* BiCu in P6_3/mmc, no. 194: DFT (PBEsol) D(E) averaged from about 0.2 eV below to about 0.2 eV above EF 0.398 states/eV per atom, mean magnitude of the group velocity on the Fermi surface 8.931 10⁵ m/s
* Ga2NP in P-3m1, no. 164, in the Al2NP lattice: rev-vdW-DF2 D(E) averaged from about 0.2 eV below to about 0.2 eV above EF 0.292 states/eV per atom, mean magnitude of the group velocity on the Fermi surface 10.09 10⁵ m/s
* Ge2NbSi2W in Cm, no. 8, under biaxial strain of +2% in the (001) plane: revPBE D(E) averaged from about 0.2 eV below to about 0.2 eV above EF 0.268 states/eV per atom
* Zr2InB in P63/mmc: r2SCAN meta-GGA D(E) averaged from about 0.2 eV below to about 0.2 eV above EF 0.569 states/eV per atom
* AgIrCo2 in P4/mmm: DFT (PBE) D(E) averaged from about 0.2 eV below to about 0.2 eV above EF 1.111 states/eV per atom, mean magnitude of the group velocity on the Fermi surface 3.401 10⁵ m/s, near-EF spin polarization -51.13 %, maximum atom-resolved spin moment 1.832 μ_B
* CdCuO6Sn2 in R3, no. 146, external pressure of 10 GPa: DFT (PBEsol) D(E) averaged from about 0.2 eV below to about 0.2 eV above EF 0.320 states/eV per atom, near-EF spin polarization -99.79 %, maximum atom-resolved spin moment 0.630 μ_B
* CN2Nb2Ti in P3m1, no. 156, +2.4% axial strain in the [11-20] direction: AM05 D(E) averaged from about 0.2 eV below to about 0.2 eV above EF 0.462 states/eV per atom
* NiSi2Ti in P4/mmm, no. 123, under biaxial strain of -1.5% in the (110) plane: DFT (PBEsol) D(E) averaged from about 0.2 eV below to about 0.2 eV above EF 0.460 states/eV per atom, mean magnitude of the group velocity on the Fermi surface 4.152 10⁵ m/s, strain-induced change in total energy 5.977 meV atom⁻¹, direction-averaged in-plane stress σip (positive for tension) -5.052 GPa